- AlGa2N3 (P3m1): r²SCAN Debye temperature (elastic) 707.6 K
- CsCoCrF7 (Cmcm): PBE+U largest atomic spin magnetic moment 2.780 μB
- Mo3ReS8 (Pmm2), (010) in-plane biaxial strain of +1.6%: r2SCAN+D3(BJ) a-axis length 3.214 Å, length of lattice vector b 12.19 Å, c lattice constant 5.589 Å, density 5.542 g/cm3, average nearest-neighbor distance ⟨d_NN⟩ 2.397 Å, shortest Re–X distance (X in the first shell) 2.366 Å
- GeSb2Te4 (GST124), 2D form: r2SCAN+rVV10 (remark: doubtful) electron affinity 4.17 eV